Computed values

We ran rVV10 on S4SbV (space group P-6m2, no. 187) (lattice parameters set to SbNbS4 values) and found that its magnetization M is 0.17 Bohr magnetons per atom.
When AlO6RuSb2 (space group C2/m, no. 12) is calculated with MS2, the N(E) within ~0.2 eV of EF is 0.217 states/eV per atom, the spin polarization ratio near the Fermi energy is -65.23 % and the maximum site-projected spin moment is 0.721 Bohr magnetons.
We ran r2SCAN on BaO6Sc2Sn (space group R32, no. 155) and found that its heat of formation is -2.90 eV per atom.
We ran LDA on ordered In0.5Al0.5Sb (space group P-4m2, no. 115) (under 8 GPa pressure) and found that its calculated electronic band gap is 0.67 eV.
When Pb3S6W (space group Fm-3m, no. 225) is calculated with rSCAN (remark: doubtful), the N(E) within ~0.2 eV of EF is 0.194 states/eV per atom.
When TaCu (space group R-3m) (+1.5% biaxial strain in the (0001) plane) is calculated with WC, the N(E) within ~0.2 eV of EF is 0.763 states/eV per atom and the average Fermi velocity is 5.176 10⁵ m/s.
We ran PBE on TiCoNiSi6 (space group P3m1) (at 2.5 GPa) and found that its volume per atom is 14.0 Å³/atom.
We ran PBE on CoNiSi4 (space group P4/mmm, no. 123) (-2.4% biaxial strain parallel to (001)) and found that its strain perpendicular to the (001) plane is 3.024 %.